DFT results

formula & case & theory & longest O-H bond length in the molecule [Å] & widening of the opening (mean in-plane move of the nearest atoms away from the guest) [Å] & largest displacement of an atom of the sheet [Å] & deformation energy of the sheet [eV] & net spin moment [μB] \\
\hline
one H2O molecule on free-standing graphene with a divacancy whose 4 rim atoms are replaced by O & at the transition state for passing through & r2SCAN+rVV10 & 0.958 & 0.20 & 1.02 & 2.33 & 0.00 \\